compound, symmetry, functional, result
TiTe2 (titanium ditelluride), "R-3m, #166", PBEsol + SOC, Drude plasma frequency in the a direction 4.1 eV; plasma energy along the c axis 1.2 eV
tetradymite-type Hf2PTe2, "R-3m, #166", r²SCAN, plasma frequency 3.8 eV; root-mean-square Fermi velocity 0.70 ×10⁶ m/s; total density of states at EF (spin up + spin down) 0.29 per eV per atom; electron–phonon mass-enhancement parameter λ 0.38; transport electron-phonon coupling constant 0.53; phonon energy at which the cumulative transport electron-phonon coupling reaches half its total 11 meV
MoB (molybdenum monoboride), "I41/amd, #141", r²SCAN, plasma frequency 5.6 eV; root-mean-square Fermi velocity 0.63 ×10⁶ m/s; total density of states at EF (spin up + spin down) 0.31 per eV per atom; electron–phonon mass-enhancement parameter λ 0.40; transport electron-phonon coupling constant 0.42; phonon energy at which the cumulative transport electron-phonon coupling reaches half its total 28 meV
NbRh3Ga2, P4/mmm, r²SCAN, plasma frequency 5.3 eV; root-mean-square Fermi velocity 0.69 ×10⁶ m/s; electron–phonon coupling-weighted log-average phonon energy ħω_log 15 meV; Allen–Dynes root-mean-square phonon frequency ω2 17 meV; λ⟨ω²⟩ 100 meV²; λ-weighted median phonon energy 15 meV
TmCuAs2, "P4/nmm, #129", r²SCAN, plasma frequency 5.4 eV; root-mean-square Fermi velocity 1.09 ×10⁶ m/s; electron–phonon coupling-weighted log-average phonon energy ħω_log 12 meV; Allen–Dynes root-mean-square phonon frequency ω2 14 meV; λ⟨ω²⟩ 94 meV²; λ-weighted median phonon energy 13 meV
DyCu2In, Fm-3m, r²SCAN, plasma frequency 5.0 eV; root-mean-square Fermi velocity 0.72 ×10⁶ m/s; total density of states at EF (spin up + spin down) 0.34 per eV per atom; electron–phonon mass-enhancement parameter λ 0.34; transport electron-phonon coupling constant 0.36; phonon energy at which the cumulative transport electron-phonon coupling reaches half its total 10 meV
Ti4P3, "I-43d, #220", r²SCAN, plasma frequency 3.1 eV; root-mean-square Fermi velocity 0.30 ×10⁶ m/s; total density of states at EF (spin up + spin down) 0.57 per eV per atom; electron–phonon mass-enhancement parameter λ 0.60; transport electron-phonon coupling constant 0.59; phonon energy at which the cumulative transport electron-phonon coupling reaches half its total 26 meV
Sc3TlB, "Pm-3m, #221", r²SCAN, plasma frequency 2.9 eV; root-mean-square Fermi velocity 0.29 ×10⁶ m/s; electron–phonon coupling-weighted log-average phonon energy ħω_log 19 meV; Allen–Dynes root-mean-square phonon frequency ω2 31 meV; λ⟨ω²⟩ 560 meV²; λ-weighted median phonon energy 19 meV
L12 ScIn3, -, r²SCAN, plasma frequency 6.3 eV; root-mean-square Fermi velocity 0.79 ×10⁶ m/s; total density of states at EF (spin up + spin down) 0.55 per eV per atom; electron–phonon mass-enhancement parameter λ 0.56; transport electron-phonon coupling constant 0.55; phonon energy at which the cumulative transport electron-phonon coupling reaches half its total 13 meV
SrAuIn2Ge, "I4mm, #107", r²SCAN, plasma frequency 4.4 eV; root-mean-square Fermi velocity 0.93 ×10⁶ m/s; total density of states at EF (spin up + spin down) 0.21 per eV per atom; electron–phonon mass-enhancement parameter λ 0.32; transport electron-phonon coupling constant 0.31; phonon energy at which the cumulative transport electron-phonon coupling reaches half its total 8.5 meV
LaAg2, "Imma, #74", r²SCAN, plasma frequency 3.9 eV; root-mean-square Fermi velocity 0.42 ×10⁶ m/s; total density of states at EF (spin up + spin down) 0.81 per eV per atom; electron–phonon mass-enhancement parameter λ 0.57; transport electron-phonon coupling constant 0.59; phonon energy at which the cumulative transport electron-phonon coupling reaches half its total 7.9 meV
TiW, "Amm2, #38", r²SCAN, plasma frequency 4.5 eV; root-mean-square Fermi velocity 0.38 ×10⁶ m/s; total density of states at EF (spin up + spin down) 0.90 per eV per atom; electron–phonon mass-enhancement parameter λ 0.52; transport electron-phonon coupling constant 0.49; phonon energy at which the cumulative transport electron-phonon coupling reaches half its total 19 meV